DFT results

Co2Ni2HfZrSi4 in C222
functional: MACE-MPA-0 (machine-learned potential)
S-wave velocity of the polycrystalline material: 3.455 km s⁻¹
Debye temperature from elastic constants: 480.1 K

In₂Ga₂AlP₅ in R3m, rhombohedral
functional: GGA-PBE
S-wave velocity of the polycrystalline material: 3.169 km s⁻¹
Debye temperature from elastic constants: 368.6 K